Computed values

CrMn₂Pt [P4/mmm, #123], Cu on the Mn site (Cu_Mn), 6.25% Cu by DFT-PBEsol (remark: doubtful) => lattice constant a 3.709 Å, lattice constant c 3.602 Å, mean distance from the doped site to its 12 nearest neighbours 2.625 Å, change in volume per atom 0.504 %
Au₃Mg₂Sc₂Zn [P4̄m2, #115], In on the Mg site (In_Mg), 1 in 8 by DFT-r2SCAN => lattice constant a 4.692 Å, lattice constant c 6.629 Å, mean distance from the doped site to its 8 nearest neighbours 2.945 Å, change in volume per atom 0.466 %
Mn₂O₃Ra [C2/m, #12] by DFT-HSE06 => lattice constant a 5.699 Å, lattice constant b 10.93 Å, lattice constant c 3.663 Å
AsSi₂Zr₅ [Fmmm, #69], Nb on the Zr site (Nb_Zr) (4-fold site), 1 in 20 by DFT-r2SCAN => lattice constant a 9.787 Å, lattice constant b 9.793 Å, lattice constant c 12.69 Å, mean distance from the doped site to its 4 nearest neighbours 2.691 Å, change in volume per atom -0.645 %
GeSc₄Se₃ [I4/mmm, #139] by DFT-r2SCAN => lattice constant a 5.463 Å, lattice constant c 11.01 Å
Hf₂Ni₂Ti [C2/m, #12] by DFT-r2SCAN => lattice constant a 6.646 Å, lattice constant b 8.573 Å, lattice constant c 3.323 Å
CsFI [I4/mmm, #139] by DFT-HSE06 => lattice constant a 4.461 Å, lattice constant c 21.32 Å, density 4.366 g/cm³, mean distance to the nearest neighbour 2.717 Å, shortest distance between two atoms 2.620 Å
Cu₂Se₃Ti [Cm, #8] by DFT-r2SCAN => lattice constant a 6.889 Å, lattice constant b 11.63 Å, lattice constant c 3.999 Å, density 5.241 g/cm³, mean distance to the nearest neighbour 2.396 Å, mean distance from Ti to its 4 nearest neighbours 2.427 Å